Computed values

DFT (r2SCAN) predicts that Li7O3 (P4/nmm, #129) has a net magnetic moment μ of 0.0 μ_B/atom.